Q: What does transition-state theory on rev-vdW-DF2//r2SCAN+rVV10 (no better than guessing on published processes) give for the initial uptake of bis(cyclopentadienyl)dimethylhafnium with no inhibitor on oxidised-Co model wurtzite CoO(0001) with 5.7 bridging OH per nm² relative to amorphous SiO2 with 4.1 OH per nm² (precursor at 10 Pa) (remark: this method missed its lab check on sticking probabilities; first steps on ideal surfaces, not a film's selectivity; one patch of a glass that a learned potential made; the slab has a lower form; this approach missed its lab check on selectivity; this method nearly closes the oxide's gap; uptake on oxidised Co is rough)?
A: The log₁₀ of the uptake selectivity ratio, oxidized Co over SiO2, at 150 °C is -3.8, the log₁₀ of the uptake selectivity ratio, oxidized Co over SiO2, at 250 °C is -4.7 and the log₁₀ of the uptake selectivity ratio, oxidized Co over SiO2, at 350 °C is -4.6.